First-principles data

We ran PBEsol on r²SCAN+rVV10 geometries on anatase TiO₂ co-doped with 1 Y on Ti and 1 F on O sites per 16 formula units (lowest arrangement found, stress-free, space group Pm, the ideal anatase cell's axes a ≤ b) (remark: not checked against measurements) and found that its average Born effective charge of Ti along the a axis is 6.30 e, its bb component of the Born effective charge tensor averaged over Ti sites is 6.41 e, its avg. Ti Born effective charge (BEC, cc component) is 5.60 e, its average Born effective charge of Y along the a axis is 3.68 e, its bb component of the Born effective charge tensor averaged over Y sites is 4.57 e and its avg. Y Born effective charge (BEC, cc component) is 4.22 e.

We ran transition-state theory on HSE06-D3(BJ)//r²SCAN+rVV10 on the reaction [C3H8Si]H* + RuO4 → [C3H8Si]ORuO2(OH)* at a full inhibitor layer of (dimethylamino)trimethylsilane (bound by SiMe3(NMe2) + H* → SiC3H9* + C2H7N; 2.8 per nm²), less one molecule per cell, on amorphous SiO₂ surface bearing 4.1 OH groups per nm² (1.45 nm² cell, gas at 10 Pa) (remark: not checked against measurements; one patch of a glass that a learned potential made; the slab has a lower form; with estimated vibrations) and found that its Arrhenius activation energy of the surface reaction starting from the adsorbed state at 250 °C is 1.22 eV, its log10 k_fwd (k_fwd in s⁻¹, adsorbed reactant) at 250 °C is -0.1, its log10 of the back-reaction rate constant in s⁻¹ at 250 °C is -8.5 and its log10 γ (γ = reaction probability per collision) at 250 °C is -11.6.

When HfO₂ (polar orthorhombic Pca2₁) doped with Mg on 3.12% of the cation sublattice and charge-balanced by vacancies on 1.56% of O sites (clamped to the polar phase's (001) plane at +3% biaxial strain, in its own lowest orientation, one quasi-random Hf31MgO63 cell) is calculated with DFT-LDA (remark: not checked against measurements), the shortest lattice parameter of the pseudocubic cell is 4.880 Å, the intermediate pseudocubic lattice constant is 5.124 Å and the pseudocubic long-axis length is 5.329 Å.

When the dissociation of adsorbed BBB into adsorbed B2 and B on the Al/Ni-terminated NiAl(110) surface is calculated with harmonic transition-state theory on rev-vdW-DF2 (remark: this method missed its lab check on barriers; the surface itself rearranges; the saddle has no imaginary mode on a rigid slab), the log10 k_b (s⁻¹ per site, unit coverages) at 300 °C is 4.1.

We ran harmonic transition-state theory on optB88-vdW//rev-vdW-DF2 on the reaction C2* → 2 C* on Mo(110) (remark: the same calculation in rev-vdW-DF2 missed its lab check on barriers) and found that its log10 k_fwd (s⁻¹) at 200 °C is -5.2, its log10 k_fwd (s⁻¹) at 300 °C is -1.9, its log10 k_fwd (s⁻¹) at 400 °C is 0.4 and its log10 k_b (s⁻¹ per site, unit coverages) at 300 °C is -0.6.

We ran r²SCAN-D4//ωB97X-D3(BJ) on the gas-phase dissociative electron attachment e⁻ + ZnEt(SMe) → ZnEt⁻ + SMe (remark: not checked against measurements) and found that its thermochemical onset at 0 K is 2.55 eV.

We ran r2SCAN meta-GGA on an additional H atom in a-Ta₂N (in one cell, at the most stable site, with nearby atoms Ta 1.98, Ta 2.00, Ta 2.00 Å away) (remark: a learned potential made the glass) and found that its atoms-in-molecules (AIM) net charge on the H atom is -0.56 e, its approximate V̄_H per atom is 0.8 Å³ and its largest displacement of any host atom (here Ta) is 0.08 Å.

When the gas-phase reaction SeMe(NiPr2) → SeMe + NiPr2 is calculated with PBE0-D3(BJ) (remark: not checked against measurements), the bond dissociation enthalpy at 298 K is 187.5 kJ/mol and the reaction entropy change at 298 K, 1 bar is 184 J/(mol K).